{"compound": "LaAgF4", "space_group": "P4/mmm", "method": "PET-MAD-S 1.6 (machine-learned potential)", "E_form [eV per atom]": -3.3}
{"compound": "Pd4Si", "space_group": "P4/nbm", "method": "DFT-PBEsol", "E_form [eV per atom]": -0.5}
{"compound": "Sc4Ni6Sn3Ge", "space_group": "Pm", "method": "MACE-MPA-0 (machine-learned potential)", "E_form [eV per atom]": -0.6}
{"compound": "In6TeSeF14", "space_group": "Cm", "method": "DFT (LDA)", "remark": "doubtful: it includes the strain energy of another functional's geometry", "E_form [eV per atom]": -2.2}